| Formula | System | Method | Remark | Initial-state O 1s BE shift vs. the overall O mean, averaged over the 3 atoms with 1 In and 3 Zn nearest neighbors [eV] | Initial-state O 1s core-level shift (CLS) from the mean binding energy of all O sites, averaged over the 3 with 4 Zn nearest neighbours [eV] |
|---|---|---|---|---|---|
| amorphous indium-zinc oxide (2:1 In:Zn) | 96 O atoms, defect-free, quenched sample 3 | r2SCAN meta-GGA | not checked against measurements; a learned potential made the glass | 0.31 | 0.00 |